We ran transition-state theory on HSE06-D3(BJ)//r2SCAN+rVV10 on the reaction [C4H9O3P]H* + Ru(EtCp)(dmpd) → [C4H9O3P]Ru(EtCp)* + Hdmpd (Ru(EtCp)(dmpd) = (2,4-dimethylpentadienyl)(ethylcyclopentadienyl)ruthenium) at a full inhibitor layer of butylphosphonic acid (bound by BuPO3H2 + OH* → PC4H10O3* + H2O; 3.4 per nm²) on a-SiO₂ slab with 4.1 surface OH per nm² (1.45 nm² supercell, gas pressure 10 Pa) (remark: not checked against measurements; a higher saddle may lie on the way; an unconfirmed saddle; one patch of a glass that a learned potential made; the product can fall back, so it assumes a further step that takes 1 s; the separated products may be too high; the slab has a lower form; with estimated vibrations) and found that its log10(r_net / s⁻¹) per site at 150 °C, competing reactions neglected is -12.5, its log10(r_net / s⁻¹) per site at 250 °C, competing reactions neglected is -11.4 and its log10(r_net / s⁻¹) per site at 350 °C, competing reactions neglected is -9.7. We ran transition-state theory on rev-vdW-DF2//r2SCAN+rVV10 on the reaction SiH2(NEt2)2 → SiH(NEt2)2* + H* (SiH2(NEt2)2 = bis(diethylamino)silane) on clean (110) facet of W (1.13 nm² supercell, gas pressure 10 Pa) (remark: this method missed its lab check on sticking probabilities; assumes that the H is carried off; crowded by its periodic images) and found that its log10(r_net / s⁻¹) per site at 150 °C, competing reactions neglected is 4.3, its log10(r_net / s⁻¹) per site at 250 °C, competing reactions neglected is 4.2, its log10(r_net / s⁻¹) per site at 350 °C, competing reactions neglected is 4.2 and its log10(r_net / s⁻¹) per site at 450 °C, competing reactions neglected is 4.2. When the reaction Hf(NO3)4 → HfN4O12* (with its ring open) at a full inhibitor layer of acetylacetone (enol) (bound by Hacac → C5H7O2* + ½ H2; 2.5 per nm²), less one molecule per cell, on clean (0001) facet of Ru (1.57 nm² supercell, gas pressure 10 Pa) is calculated with transition-state theory on r2SCAN+rVV10 (remark: not checked against measurements; other bonds change too; with estimated vibrations), the log10(r_net / s⁻¹) per site at 150 °C, competing reactions neglected is 4.1, the log10(r_net / s⁻¹) per site at 250 °C, competing reactions neglected is 4.0 and the log10(r_net / s⁻¹) per site at 350 °C, competing reactions neglected is 4.0. When the reaction MoCl5 → MoCl4* + Cl* at a full inhibitor layer of bis(dimethylamino)dimethylsilane (bound by SiMe2(NMe2)2 + H* → SiC4H12N* + C2H7N; 2.0 per nm²) on a-TiO₂ slab with 4.1 surface OH per nm² (1.46 nm² supercell, gas pressure 10 Pa) is calculated with transition-state theory on HSE06-D3(BJ)//r2SCAN+rVV10 (remark: not checked against measurements; in the adsorbed product the ligand only bridges to the surface; its electronic state is in doubt; one patch of a glass that a learned potential made; the adsorbed precursor is ionized, so this holds only at about one per cell; the product can fall back, so it assumes a further step that takes 1 s; with estimated vibrations), the log10(r_net / s⁻¹) per site at 250 °C, competing reactions neglected is -7.1, the log10(r_net / s⁻¹) per site at 400 °C, competing reactions neglected is -8.6 and the log10(r_net / s⁻¹) per site at 550 °C, competing reactions neglected is -9.6. We ran transition-state theory on ωB97M-V//r2SCAN+rVV10 on the reaction C2H5S* + H* → EtSH at a full inhibitor layer of ethanethiol (bound by EtSH + OH* → C2H5S* + H2O; 4.5 per nm²) on amorphous Al2O3 with 7.2 OH per nm² (1.11 nm² cell) (remark: r2SCAN+rVV10 missed its lab check on layers' densities and losses; an unconfirmed saddle; one patch of a glass that a learned potential made; the slab has a lower form; with estimated vibrations) and found that its log10(r_net / s⁻¹) per site at 150 °C, competing reactions neglected is -3.7, its log10(r_net / s⁻¹) per site at 250 °C, competing reactions neglected is 0.3, its log10(r_net / s⁻¹) per site at 350 °C, competing reactions neglected is 3.0 and its log10(r_net / s⁻¹) per site at 450 °C, competing reactions neglected is 4.9. When the reaction N-H* + Mo(NtBu)2(NMe2)2 → N-Mo(NtBu)2(NMe2)* + HNMe2 (Mo(NtBu)2(NMe2)2 = bis(tert-butylimido)bis(dimethylamido)molybdenum) at a full inhibitor layer of acetic acid (bound by AcOH + NH2* → C2H3O2* + NH3; 4.3 per nm²), less one molecule per cell, on amorphous Si₃N₄ with 4.3 NH₂ and 4.3 NH per 100 Å² of surface (1.16 nm² supercell, gas pressure 10 Pa) is calculated with transition-state theory on r2SCAN+rVV10 (remark: not checked against measurements; an unconfirmed saddle; its edge-sharing tetrahedra may be unusually reactive; one patch of a glass that a learned potential made; the separated products may be too high; the slab has a lower form; with estimated vibrations), the log10(r_net / s⁻¹) per site at 150 °C, competing reactions neglected is -14.9, the log10(r_net / s⁻¹) per site at 250 °C, competing reactions neglected is -13.3 and the log10(r_net / s⁻¹) per site at 350 °C, competing reactions neglected is -12.2. When the reaction MoO2Cl2 → MoO2Cl* + Cl* at a full inhibitor layer of aniline (bound by aniline → C6H6N* + ½ H2; 2.6 per nm²) on clean (110) facet of Mo (1.54 nm² supercell, gas pressure 10 Pa) is calculated with transition-state theory on rev-vdW-DF2//r2SCAN+rVV10 (remark: not checked against measurements; from a constrained structure, not a true saddle; the adsorbed precursor is ionized, so this holds only at about one per cell; the product can fall back, so it assumes a further step that takes 1 s; the top may be a constrained point on the way into the layer; with estimated vibrations), the log10(r_net / s⁻¹) per site at 250 °C, competing reactions neglected is -12.4, the log10(r_net / s⁻¹) per site at 400 °C, competing reactions neglected is -12.8 and the log10(r_net / s⁻¹) per site at 550 °C, competing reactions neglected is -13.0. We ran transition-state theory on ωB97M-V//r2SCAN+rVV10 on the reaction HfCp(OMe)3 → Hf(C5H5)(OMe)2* + OMe* (HfCp(OMe)3 = (cyclopentadienyl)trimethoxohafnium) on amorphous HfO2 with 6.7 OH per nm² (1.19 nm² cell, gas at 10 Pa) (remark: r2SCAN+rVV10 missed its lab check on sticking probabilities; a lower path may exist; one patch of a glass that a learned potential made; the product can fall back, so it assumes a further step that takes 1 s; with estimated vibrations) and found that its log10(r_net / s⁻¹) per site at 150 °C, competing reactions neglected is -4.9, its log10(r_net / s⁻¹) per site at 250 °C, competing reactions neglected is -3.8, its log10(r_net / s⁻¹) per site at 350 °C, competing reactions neglected is -3.1 and its log10(r_net / s⁻¹) per site at 450 °C, competing reactions neglected is -3.2. We ran transition-state theory on optB88-vdW//r2SCAN+rVV10 on the reaction Hf(NMe2)4 → C8H23HfN4* + H* (by C-H scission; Hf(NMe2)4 = tetrakis(dimethylamido)hafnium) at a full inhibitor layer of methanesulfonic acid (bound by MeSO3H → CH3SO3* + ½ H2; 5.4 per nm²), less one molecule per cell, on clean (111) facet of Cu (1.48 nm² supercell, gas pressure 10 Pa) (remark: not checked against measurements; an unconfirmed saddle; assumes that the H is carried off; the inhibitors move aside, over an unknown barrier; the reference layer relaxed to a lower form; with estimated vibrations) and found that its log10(r_net / s⁻¹) per site at 150 °C, competing reactions neglected is 4.1, its log10(r_net / s⁻¹) per site at 250 °C, competing reactions neglected is 3.9 and its log10(r_net / s⁻¹) per site at 350 °C, competing reactions neglected is 2.8.